Calculated properties

r²SCAN + one-dimensional multiphonon theory with HSE06 coupling predicts that a B–Be defect pair (B_Ga–Be_Ga) in gallium(III) nitride (overall spin moment 1 μB when the defect charge is 0, 0 μB when it is -1) (remark: the pair isn't bound at some charges; other routes probably dominate; such values missed their lab check badly, and real capture can be far faster) has a direct multiphonon electron capture cross-section at 300 K, charge state 0 of 4e-22 cm².